Computed values

We ran r²SCAN on the (107) surface plane of tetragonal Zr-Cu compound Zr4Cu3 in I4/mmm and found that its surface energy is 1.69 J/m².